DFT results

We ran PBEsol ΔSCF on r²SCAN+rVV10 geometries on a surface Ru atom (bonded to H and 9 Ru, and to Si of the adsorbate; 1.1 Å below the adsorbate-free surface's top heavy atom; one of 3 alike) beside reacted trisilylamine (split into H4NSi3 (on O and Ru) and 5 × H (on Ru)) on (2×2)-O_hcp/Ru(0001) at θ_O = 0.25 (surface coverage 0.99 nm⁻²) (remark: its lab check passed, but had no case like this; other products may be lower) and found that its Ru 3d5/2 binding energy (referenced to the Fermi level, calibrated to one measured line) is 279.73 eV and its Ru 3d5/2 binding energy shift relative to the substrate peak is -0.26 eV.